First-principles data

When Rh₂AuBi₂ in P4/mbm, no. 127 is calculated with r²SCAN, the volume per atom is 20 Å³/atom. When LaPdCuGa₂ in P4/nmm, no. 129 is calculated with r²SCAN, the electric field gradient Vzz at La is 6.97 ×10²¹ V/m², the EFG asymmetry (La) is 0.00, the absolute value of eQV_zz/h at the lanthanum nucleus is 34.7 MHz, the La NQR frequency ν_NQR (highest line) is 7.44 MHz, the electric field gradient Vzz at Pd is -0.87 ×10²¹ V/m² and the EFG asymmetry (Pd) is 0.00. We ran r²SCAN on Y₃Mg₃Ag₂Al in P-62m, no. 189 and found that its calculated VBM–CBM gap is 0.0 eV. We ran r²SCAN+U shifted to the HSE06 gap on SrV6O11 in Cc and found that its calculated offset of the absorption onset above the band gap is 0.03 eV, its direct optical absorption onset E_onset at 10 μm⁻¹ is 1.68 eV, its direct-transition absorption coefficient α(589 nm) is 25 per μm and its ideal solar cell efficiency η (thickness L = 0.5 μm, direct absorption) is 30.9 %. When PbCo(SeO₃)₂ in Pna2₁, no. 33 is calculated with r²SCAN+U, the electron effective mass along c is 2.3 m_e, the electron effective mass along b is 4.0 m_e and the effective electron mass in the a direction is 20 m_e. When Y₄GeSe₃ in Cmmm, no. 65 is calculated with r²SCAN, the plasma energy is 4.35 eV, the square root of the mean-square Fermi velocity is 7.24 ×10⁵ m/s, the product of resistivity and mean free path is 19.5 ×10⁻¹⁶ Ω m², the lowest free-carrier plasma energy is 4.26 eV, the largest principal value of ωp is 4.40 eV and the resistivity × MFP along the best axis is 19.4 ×10⁻¹⁶ Ω m². We ran r²SCAN on LaCeVN₄ in Cmcm, no. 63 and found that its average volume of lanthanum atoms by Bader partitioning is 17.8 Å³, its average volume of cerium atoms by Bader partitioning is 16.6 Å³, its average volume of vanadium atoms by Bader partitioning is 6.8 Å³ and its average volume of nitrogen atoms by Bader partitioning is 12.9 Å³. When BaYAgTe₂Se in Cmcm, no. 63 is calculated with r²SCAN+rVV10, the elastic constant C44 is 25.3 GPa, the elastic constant C55 is 24.7 GPa and the elastic constant C66 is 33.6 GPa.